Computed values

Compound & Symmetry & Case & Method & Remark & Result \\
\hline
Y2Ir3NiAl4 & P-4m2 & - & r²SCAN & - & unit-cell edge length a 4.089 Å; lattice parameter c 10.42 Å \\
VCsSe3 & C2221 & neutral vacancy on the Se sublattice (next to 2 V), 40 atoms per supercell, pure elements as reference & LDA & doubtful: it includes the strain energy of another functional's geometry & defect formation enthalpy ΔH_f 0.43 eV \\
SbS2 & C2/m & two-dimensional (2D) nanosheet, layer count 1 & r2SCAN+D3(BJ) & - & electron affinity 3.32 eV \\
GaPt2Sc2 & - & (100) surface slab, ca. 8 Å thick, in the ordered crystal's own setting, outermost Ga sites occupied by In & optB88-vdW & - & N(E) within ~0.2 eV of E_F 0.729 states/eV per atom \\
CuSe2Br & P21/c & Se-site As (site 1 of 2), 1 out of 16 & LDA & doubtful: the moment doesn't fit the electron count, so bands are partly filled on this k-mesh & total magnetization of the cell 0.860 μ_B; maximum local spin moment 0.123 μ_B \\
TcCaBa2O6 & I4/m & - & MS1 & - & N(E) within ~0.4 eV of E_F 0.540 states/eV per atom \\
Cu2Sb2S5 & - & two-dimensional (2D) nanosheet & r2SCAN+D3(BJ)-ATM & - & work function φ 5.96 eV \\
HfMgAs2 & R-3m & (11-20) slab, 5.7 Å thick & r2SCAN+D3(BJ) & - & N(E) within ~0.2 eV of E_F 0.410 states/eV per atom \\
BeB2C2 & Pmmn & neutral C vacancy (site 2 of 3), 40-atom cell, from the pure elements & PET-MAD-S 1.6 (machine-learned potential) & - & defect formation enthalpy ΔH_f 4.72 eV \\
SnGaAlMgAs4 & I-4 & - & r²SCAN & - & average electron effective mass 0.09 m_e \\
PdRuGeSi & Pmn21 & - & BLYP & doubtful: it includes the strain energy of another functional's geometry & ΔH_f -0.21 eV per atom \\
Ga4PtIr3 & P4/mmm & (110) slab, 8.2 Å thick & PBEsol & - & surface energy 1.66 J m-2 \\
sodium tin tribromide & Cmc21 & two-dimensional (2D) nanosheet, layer count 1 & HSE06 & doubtful: it includes the strain energy of another functional's geometry & ΔH_f -1.18 eV per atom \\
Hf2ZrC2N & P-3m1 & (11-20) surface, 8.1 Å film & r²SCAN & - & work function φ 3.28 eV \\
B2 AlPd & - & Al-site Bi, 1 out of 16 & rev-vdW-DF2 & - & N(E) within ~0.4 eV of E_F 0.329 states/eV per atom \\
GaZnAsS & R3m & (11-20) slab, 5.9 Å thick & HSE06 & - & electron affinity 4.08 eV \\